PBEsol ΔSCF on r2SCAN+rVV10 geometries predicts that a C atom (in C9H24N3Zr; bonded to 3 H and N; 3.3 Å above the adsorbate-free surface's top heavy atom) of the adsorbed product of the step O-H* + Zr(NEtMe)4 → O-Zr(NEtMe)3* + HNEtMe on hydroxylated α-cristobalite SiO2(101) (single silanols, 4.9 OH/nm²) (coverage 0.61 per nm²) (remark: not checked against measurements; the product may have lower forms) has a ΔEB(C 1s) referenced to the mean of 4 C atoms bonded to 3 H and N in gas-phase TEMAZ of 0.29 eV.
HSE06 ΔSCF on r2SCAN+rVV10 geometries predicts that a C atom (bonded to H and 2 C; one of 5 alike) of intact adsorbed benzaldehyde on OH-terminated m-HfO2(-111) (terminal OH: 2.3 nm⁻², bridging OH: 2.3 nm⁻²) (coverage 0.76 per nm²) (remark: not checked against measurements) has a core-level C 1s binding-energy shift (relative to C bonded to H and 2 C in gaseous benzaldehyde, a mean over 5 such atoms) of -0.04 eV.
r2SCAN ΔSCF on r2SCAN+rVV10 geometries gives a C atom (bonded to 3 H and C; C-C 1.54 Å; one of 2 alike) of intact adsorbed AlEt3 on hydroxylated monoclinic ZrO2(-111) surface (4.5 bridging OH/nm²) (coverage 0.75 per nm²) (remark: not checked against measurements; a bond of the surface opens) a C 1s CLS (zero at C attached to 3 H and C in gas-phase AlEt3) of -1.26 eV, a C 1s initial-state shift with respect to C bound to 3 H and C in the gas-phase AlEt3 molecule of -0.41 eV and a screening contribution to the C 1s CLS with respect to C bonded to 3 H and C in AlEt3(g) of -0.85 eV.
r2SCAN ΔSCF on r2SCAN+rVV10 geometries gives a C atom (in C2H5; bonded to 2 H and C, and to Al of the surface) of the adsorbed product of the step ZnEt2 → ZnEt* + Et* on pristine AlN(10-10) (coverage 1.08 per nm²) (remark: not checked against measurements; the product may have lower forms) a shift in C 1s core-electron binding energy from that of C bonded to 3 H and C in gas-phase ZnEt2 of -2.06 eV, an initial-state part of the C 1s shift (relative to C bonded to 3 H and C in gaseous ZnEt2) of -0.26 eV and a ΔBE_fs of C 1s referenced to C bonded to 3 H and C in gaseous ZnEt2 of -1.80 eV.